## alpha-cristobalite SiO2 (101) surface carrying 4.9 × 10¹⁴ single silanols/cm², band of the torsion of OH bonded to Si (one mode per cell) at the reacting site before the step Hf-O-H* + ZrCl4 → Hf-O-ZrCl3* + HCl (earlier: HfCl4 binds at O-H and loses Cl as HCl, then H2O replaces the grafted group's Cl with OH, releasing HCl (three times)), 1.6 nm² cell
GGA-PBEsol results
remark: not checked against measurements
absolute IR intensity A per cell (E-field perpendicular to the surface): 13 km/mol

## monoclinic HfO2 in P21/c, Lu on Hf's site next to a vacancy of O, on the O site with 3 Hf neighbours at a mean 2.08 Å, net spin 0 μB at charge -1 and 1 μB at charge -2
HISS results
remark: the pair isn't bound at some charges; the host also self-traps holes; such values missed their lab check
vertical emission energy for radiative capture of a hole by the defect in charge state -2: 5.47 eV

## tetragonal strontium titanate, substitutional Tc impurity at the Ti site, charge 0, spin 3/2, about C1 symmetry, nucleus: O with 1 Ti at 1.96 Å, 1 Tc at 1.97 Å and 3 Sr at 2.73 to 2.78 Å, 1.97 Å from the atom with the most spin, mean of 2 alike
r2SCAN on HSE06 geometries results
remark: some of the distortion may be the host's own
electric quadrupole interaction constant eQV_zz/h of O-17: -2.71 MHz
spin density integrated over the atom's Voronoi cell: 0.107 electrons